## a-In–Ga–Zn–O with cation ratio In:Ga:Zn = 1:3:6, O atom (bonded to 1 Ga and 2 Zn; to 1 In, 1 Ga and 2 Zn without the defect; 3.94 Å from the defect) at an O vacancy (charge +2; the missing O was bonded to 1 In and 3 Zn; nearest metals Zn at 2.2 Å, In at 2.4 Å, Zn at 2.8 Å, Ga at 3.0 Å and Zn at 3.0 Å)
r²SCAN results
remark: not checked against measurements; a learned potential made the glass; without the cell's charged background, about 0.2 eV higher per unit of positive charge; with the core hole its sign may differ
initial-state contribution to the O 1s binding energy shift from the average over O atoms in the defect-free film: -0.04 eV
initial-state contribution to the O 1s binding energy shift, referenced to the same atom with no defect present: -0.07 eV

## gas-phase dissociation tBu⁺ → Me2C=CH2⁺ + H, parent molecule: tert-butyl radical
ωB97M-V//ωB97X-D3(BJ) results
remark: not checked against measurements
reaction energy for dissociation at 0 K: 3.82 eV

## CH<sub>3</sub>C(O)CHC(O)O* dissociation to CH<sub>3</sub>C(O)CHCO* + O* at the (111) surface of copper
r2SCAN+rVV10//rev-vdW-DF2 results
remark: not checked against measurements
ΔE<sub>rxn</sub> (species adsorbed separately): 0.89 eV

## HfCp2Me2 adsorbed on hydroxylated α-Al2O3(0001), with 15.3 bridging OH per nm², molecular adsorbate, areal density 0.73 nm⁻²
r2SCAN+rVV10 results
net charge of the adsorbed species by Bader partitioning: 0.00 e
vacuum level shift upon adsorption: 0.39 eV

## a-InGaZnO<sub>4</sub> model prepared by cooling at 3 K/ps, In atom (with a share of the trapped electrons; neighbours O at 2.14, 2.29 and 2.37 Å; H at 2.16 Å; nearest metal In at 2.96 Å; 1.62 Å from the defect) at an O vacancy holding one H (charge -1; as H on metal; the missing O was bonded to 3 In; nearest metals In at 1.6 Å, In at 2.1 Å, In at 2.2 Å, Ga at 2.9 Å and Ga at 3.5 Å)
r²SCAN results
remark: such values missed their lab check, which had only other elements; a learned potential made the glass; metals trap two of the electrons, and in HSE06 such forms are almost never as stable as charge +1
¹¹⁵In quadrupolar coupling constant C_Q: -406 MHz
electric-field-gradient (EFG) asymmetry η: 0.39

## a-In–Ga–Zn–O with cation ratio In:Ga:Zn = 1:1:2, Ga atom (bonded to 5 O; to 4 O without the defect; 3.14 Å from the defect) at an O vacancy holding one H (charge -1; as H on metal; the missing O was bonded to 2 Ga and 1 Zn; nearest metals In at 1.8 Å, Zn at 2.1 Å, Ga at 2.7 Å, In at 3.0 Å and Ga at 3.1 Å)
HSE06 on r2SCAN geometries results
remark: such values missed their lab check; a learned potential made the glass; it may ionize in a larger cell; metals trap two of the electrons, and in HSE06 such forms are almost never as stable as charge +1
⁷¹Ga quadrupolar coupling constant C_Q: 17.7 MHz

## the gas-phase ion-pair formation e⁻ + HfCl3 → HfCl2⁺ + Cl⁻ + e⁻
PBE0-D3(BJ)//ωB97X-D3(BJ) results
remark: not checked against measurements
thermochemical onset at 0 K: 9.12 eV

## clean Ge(001)-2x1, reaction GaCH3(g) → GaCH3* (adsorption of a growth species), 2.56 nm² slab cell
HSE06-D3(BJ)//r2SCAN+rVV10 results
remark: not checked against measurements
ΔE<sub>ads</sub> (negative when energetically favorable): -2.16 eV